Computed values

Formula	Space group	System	Functional	Result	lab value
MgCrO₄ (magnesium chromate(VI))	Cmcm	-	HSE	calculated band-gap energy 3.78 eV	-
LiAl₅O₈(100) surface	F4̄3m	-	r2SCAN+rVV10	surface energy σ 1.37 J m⁻²	-
Ho2TeS2	P-3m1	neutral S vacancy, S-rich	r²SCAN	energy of formation 4.39 eV	-
La₃HgO₂(011̄2) surface	P3̄m1	-	r²SCAN	surface energy σ 0.68 J m⁻²	-
Os₃Rh	P6̄m2	-	r²SCAN	volume 14.0 Å3/atom	-
La₃ZnSi₃(001) surface	Imm2	-	r²SCAN	E_ad (intact CH₄, r2SCAN) -0.11 eV	-
Sr₂SnO₄ (distrontium stannate)	Cmce	neutral point defect v_{O}, at the O-rich extreme	r²SCAN	energy of formation 4.75 eV	-
Zr₄GaP(111) surface	P4/mcc	-	r2SCAN+rVV10	work function φ 3.58 eV	-
SrAu₃	Pnma	-	r2SCAN+rVV10	E_f -0.57 eV per atom	-
RuSi₁₅B₈P₈(100) surface	C2	-	r²SCAN	ionization potential (IP) 5.01 eV	-
WCd₈Ge₇P₁₆	I4̄	-	r2SCANh	calculated band-gap energy 0.63 eV	-
zinc-blende AlAs	F-43m	-	r²SCAN	bulk modulus B_0 76 GPa	bulk modulus 77 GPa (zincblende)